DFT-PBEsol gives a free-standing 2D crystal of PtSeS an ionization potential of 5.95 eV.
DFT (LDA) gives a Si3Ge2Sn(11-20) slab [P3m1, #156] (H-terminated 6.1 Å slab) an ionization potential of 4.68 eV.
HSE06@PBE predicts that an ordered Mg0.5Cd0.5Te(11-20) slab [R3m, #160] (4.6 Å slab) has an ionization potential of 6.14 eV.
DFT (LDA) gives the (110) surface of GeSiO4 [C2221] (15.2 Å film) an ionization potential of 8.55 eV.
RPBE predicts that an Al2Ga2InAs5(010) slab [Imm2, #44] (8.1 Å slab) has an ionization potential of 4.84 eV.
LAK gives the (010) surface of orthorhombic CaCl2 [Pnnm] (19.2 Å film) an ionization potential of 8.23 eV.
PW91 gives the (11-20) surface of hexagonal diamond Si [P63/mmc] (9.5 Å film, hydrogen-capped) an ionization potential of 4.89 eV.
DFT-PBEsol gives an ordered Cd0.5Hg0.5Te(11-20) slab [P3m1, #156] (11.5 Å slab) an ionization potential of 5.15 eV.
DFT-PBEsol gives a sheet of In2SeS (remark: doubtful) an ionization potential of 6.31 eV.
DFT (LDA) gives a free-standing 2D crystal of BN [P-6m2, #187] (2L) (remark: doubtful) an ionization potential of 6.14 eV.
PBE+D3(BJ) predicts that the (100) surface of CuSbS2 [Pnma] (12.0 Å film) has an ionization potential of 5.02 eV. Measurements on CuSbS2 (Pnma) find an ionisation energy of 4.98 eV (XPS).
PW91 predicts that an ordered Mg0.5Zn0.5O(100) slab [Pmn21, #31] (8.2 Å slab) has an ionization potential of 5.68 eV.
DFT-HSE06 predicts that an ordered MgS0.6Te0.4(100) slab [I-4m2, #119] (8.6 Å slab) has an ionization potential of 5.99 eV.
DFT (LDA) predicts that an ordered InSb0.5As0.5(010) slab [Cm, #8] (6.7 Å slab) has an ionization potential of 4.83 eV.
PBE+D4 gives the (11-20) surface of LiAgF2 [P63/mmc] (5.9 Å film) an ionization potential of 6.35 eV.
DFT-PBE gives the (110) surface of zinc-blende GaAs [F-43m] (12.2 Å film) an ionization potential of 4.90 eV. Experimentally, it has an ionisation energy of 5.5 eV (zinc blende, single crystal, (110) face, cleaved in UHV).